Calculated properties

Task: estimate the DFT (PBEsol) result for a neutral O monovacancy (VO) (site 1 of 7) in K2Cu3Ge5O14 (P-1) (48 atoms per supercell, pure elements as reference) (remark: doubtful).
Answer: defect formation energy 2.4 eV